Calculated properties

Within vdW-DF2, Ca2Rh4NiB4 (Fmmm) is found to have an electronic DOS in a window of about ±0.4 eV centered on the Fermi energy of 0.198 states/eV per atom. Within SG4, neutral Ga on the Ti site in ordered Hf0.5Ti0.5NiCuGa (P-4m2) (32-atom cell) is found to have an electronic DOS in a window of about ±0.4 eV centered on the Fermi energy of 0.474 states/eV per atom. Within OFR2, MnFeB2 (Pmc21) is found to have an electronic DOS in a window of about ±0.4 eV centered on the Fermi energy of 0.496 states/eV per atom, a spin polarization ratio near the Fermi energy of -45.65 % and a maximum local spin moment of 1.908 μ_B. CaPd4In2 (P42/mnm) was studied in PBEsol, where its electronic DOS in a window of about ±0.4 eV centered on the Fermi energy equals 0.466 states/eV per atom, its elastic constant C11 equals 109.4 GPa, its elastic constant C12 equals 109.6 GPa, its elastic constant C13 equals 103.2 GPa, its elastic constant C33 equals 180.4 GPa and its elastic constant C44 equals 37.98 GPa.